1. TiBa25F54 (P1): r2SCAN modulus of rigidity 21 GPa, elastic modulus 56 GPa
2. Pd2K (P63/mmc): r2SCAN modulus of rigidity 31 GPa, elastic modulus 82 GPa
3. ZnAlPS (R3m): HSE06+D3 calculated energy band gap 2.95 eV
4. TlGaF4 (I4/mcm), (001) surface: r2SCAN γ_surf 0.18 J/m2
5. SnAl3Au2 (R-3m): r2SCAN formation energy per atom -0.34 eV/atom
6. MnNbSi (P-62m): r2SCAN average formation energy E_f for a vacancy set 2.18 eV
7. NaAu(SO4)2 (P21/c): r2SCAN modulus of rigidity 14 GPa, elastic modulus 36 GPa
8. BeLa2O4 (P-6m2): r2SCAN+rVV10 mass density 5.56 g/cc, decomposition energy ΔEd (compound minus competing phases) 278 meV per atom, E_coh 6.65 eV/atom
9. YBiSc2B4O12 (P-1): r2SCAN formation energy per atom -2.97 eV/atom
10. Mg2Sr3Li4Sb2S4 (P-3m1): r2SCAN+rVV10 mass density 3.30 g/cc, decomposition energy ΔEd (compound minus competing phases) 72 meV per atom, E_coh 3.76 eV/atom
11. SnONH (R3m): r2SCAN+rVV10 formation energy per atom -0.81 eV/atom
12. AlNbSc2C2 (P63/mmc), temperature: 1600: PET-MAD corrected by r2SCAN, by heating in classical dynamics temperature of the first symmetry change of the time-averaged structure in molecular dynamics with a DFT-corrected potential 450 K
13. Ba2IF3 (P4/nmm): DD-r2SCANH with spin-orbit coupling lowest direct band-to-band transition energy minus band gap in DD-r2SCANH 0.00 eV
14. RbGa4O4H3F8 (Cm): r2SCAN formation energy per atom -2.32 eV/atom
15. Nb16CsSi4Te16 (I4/m): r2SCAN+rVV10 bulk modulus K 28 GPa
16. HfTiO4 (Pmma): r2SCAN mass density 6.32 g/cc, E_coh 7.26 eV/atom; vs experiment: HfTiO4 (Pbcn): density = 7.21 g/cm³